Computed values

orthorhombic Ag1 Bi1 Sn2 (space group Cmcm, orthorhombic) | r²SCAN+rVV10 | atomic volume 25.5 Å³ per atom
monoclinic Si4 Y2 Zr3 (space group P2_1/c, monoclinic) | r²SCAN | atomic volume 20.2 Å³ per atom
rhombohedral Fe4 V3 (space group R-3, rhombohedral) | r²SCAN | atomic volume 12.5 Å³ per atom
cubic Eu1 F6 Pu1 (space group Fm-3m, cubic) | r²SCAN | atomic volume 23.4 Å³ per atom
monoclinic Ba2 Dy1 Np1 O6 (space group C2/m, monoclinic) | r²SCAN | atomic volume 16.4 Å³ per atom
monoclinic Ag1 Br6 Cs2 Pu1 (space group C2/m, monoclinic) | r²SCAN+U | atomic volume 36.9 Å³ per atom
monoclinic Ca7 Mn7 O22 Sr1 Ti1 (space group Cm, monoclinic) | r²SCAN+U | atomic volume 11.4 Å³ per atom
PdN2O2 (space group R-3m) | r²SCAN+rVV10 | atomic volume 13.2 Å³ per atom